Computed values

[PET-OMat-S (machine-learned potential)] Ca₄Fe₄P₄C₃N (I4mm, No. 107): G_VRH = 61.46 GPa, E_Hill = 155.6 GPa, highest Gamma-point phonon wavenumber of the calculated cell = 912.4 cm^-1, formation energy referenced to the P4/nmm phases of CaFePN and CaFePC = -1.186 meV per atom, Hill-averaged Poisson ratio = 0.265, longitudinal wave velocity of the polycrystalline aggregate = 6.879 km/s
[PET-OMAD-S (machine-learned potential)] B1 scandium monoselenide, Ta-on-Sc substitution (TaSc), 1 out of 16: substitution energy E_sub = 3.61 eV
[r²SCAN+SOC] HfZrAs₂S₂ (C2, No. 5), Ge-on-As substitution (GeAs), 1 out of 10: DOS near EF (about ±0.4 eV) = 0.184 states/eV per atom
[r²SCAN] Ba2LaSbO6 (C2/m): length of lattice vector a = 10.55 Å, cell parameter along the b axis = 6.094 Å, c-axis lattice parameter = 6.152 Å